Calculated properties

[PET-MAD-S 1.6+D3(BJ) (machine-learned potential)] Br₂CsRb (P4/mmm, No. 123): atomic volume = 36.7 Å³ per atom
[r2SCAN+SOC] AlAuTiZn (F-43m, No. 216): DOS within ~0.2 eV of EF = 0.719 states/eV per atom, mean Fermi velocity ⟨vF⟩ = 2.798 10⁵ m/s
[EAM (force field)] AgCoNi₂ (R-3m, No. 166): atomic volume = 12.9 Å³ per atom
[PBEsol] As₂CaMgNa₂ (P-4m2, No. 115): atomic volume = 25.7 Å³ per atom